Simulation summary

formula & symmetry & case & functional & remark & result \\
\hline
amorphous oxide of In and Ga in the atomic ratio 2:1 & - & O atom (bonded to 2 In and 1 Ga; 3.87 Å from the defect) at an O vacancy (charge 0; the missing O was bonded to 4 In; nearest metals In at 1.7 Å, In at 1.9 Å, In at 2.3 Å, In at 2.4 Å and Ga at 3.5 Å) & r²SCAN & not checked against measurements; a learned potential made the glass; it may ionize in a larger cell; with the core hole its sign may differ & initial-state O 1s binding-energy shift (relative to its element's mean in the defect-free film) -0.08 eV; initial-state O 1s binding-energy shift (relative to the same atom without the defect) 0.23 eV \\
amorphous oxide of In and Ga in the atomic ratio 1:2 & - & O atom (of a hydroxyl; neighbours Ga at 1.87 Å (which has 4 O), Ga at 1.96 Å (6 O); H at 0.976 Å; 0.98 Å from the defect) at interstitial H (charge +1; as a hydroxyl; nearest metals Ga at 2.4 Å, Ga at 2.5 Å, In at 3.0 Å, Ga at 3.2 Å and Ga at 3.3 Å), 1 eV broadening, energy scale calibrated to ZnO's measured peak & r2SCAN with half a core hole & not checked against measurements; a learned potential made the glass; includes a lasting rearrangement of the glass & peak cross-section of the O K-edge absorption (1st of 2 peaks) 0.87 Mb; peak cross-section of the O K-edge absorption (2nd of 2 peaks) 1.63 Mb \\
amorphous oxide of In and Ga in the atomic ratio 1:5 & - & O atom (of a hydroxyl; neighbours Ga at 1.89 Å (which has 4 O), Ga at 1.90 Å (4 O); H at 1.018 Å; 1.02 Å from the defect) at interstitial H (charge +1; as a hydroxyl; nearest metals Ga at 2.3 Å, Ga at 2.5 Å, Ga at 2.6 Å, Ga at 3.0 Å and Ga at 3.2 Å) & LAK with a full core hole on r2SCAN geometries & such values missed their lab check; a learned potential made the glass & shift of the onset of the O K-edge absorption (relative to the same atom without the defect) 2.60 eV; shift of the centroid of the O K-edge absorption (relative to the same atom without the defect) 1.53 eV \\
cubic zirconium(III) nitride (ZrN) & Fm-3m, no. 225 & Os diffusion via vacancies, on N's site, paired with a vacancy of N & r²SCAN & - & Bader charge of Os (at the transition state) -1.65 e; magnetic moment of Os (at the transition state) 0 μB; relaxation volume (at the transition state) 24.4 Å³; shortest Os-N distance (at the transition state) 2.08 Å; shortest Os-Zr distance (at the transition state) 2.43 Å \\